Computed values

The Pb_C defect in zinc-blende SiC was studied in DFT (r2SCAN), where its nearest-neighbour distance d_NN of Pb (neighbour: Si), charge +1 equals 2.30 Å, its displacement of Pb from the lattice site in charge state +1 equals 0.06 Å, its nearest-neighbour distance d_NN of Pb (neighbour: Si), charge 0 equals 2.32 Å and its displacement of Pb from the lattice site in charge state 0 equals 0.00 Å.